DFT results

According to r2SCAN+rVV10, P63/mmc C(0001) on Fm-3m K2Se(111) has a minimum atom–atom distance between film and substrate of 3.18 Å and an interface dipole of 0.976 eV.

At the r2SCAN+rVV10 level, cubic sodium chloride (100) with an orthorhombic Cu2SnTe3(010) overlayer shows a minimum atom–atom distance between film and substrate of 3.35 Å and an interface dipole of 0.0759 eV.